Simulation summary

[DFT (r2SCAN)] cubic Al₄LaSr in F-43m: energy of formation = -0.40 eV per atom
[DFT (r2SCAN)] triclinic O₉PuS₂ in P-1: energy of formation = -1.81 eV per atom
[r²SCAN+rVV10] cubic AlOSr₃ in Pm-3m: energy of formation = -1.31 eV per atom
[r²SCAN+rVV10] La6P2NSe3 in C2/m: energy of formation = -2.02 eV per atom
[r²SCAN+rVV10] triclinic C₁₆H₁₂ClNOS in P-1: energy of formation = -0.05 eV per atom
[DFT (r2SCAN)] cubic terbium dihydride: energy of formation = -0.80 eV per atom [experiment: formation enthalpy = -50.9 kcal/mol, or -0.736 eV/atom (from dissociation pressures)]
[DFT (r2SCAN)] orthorhombic Ag₂GeInSr in Imm2: energy of formation = -0.36 eV per atom
[r²SCAN+U] CuNi2(PO4)2 in P-1: energy of formation = -1.91 eV per atom
[DFT (r2SCAN)] Ba3O(CO4) in I4/mcm: energy of formation = -2.53 eV per atom
[DFT (r2SCAN)] orthorhombic Ac₂CeN₃ in Cmc2₁: energy of formation = -1.38 eV per atom
[DFT (r2SCAN)] hexagonal PPtSr in P-6m2: energy of formation = -1.25 eV per atom
[DFT (r2SCAN)] tetragonal HfLaPt₂Sc in I-4m2: energy of formation = -1.06 eV per atom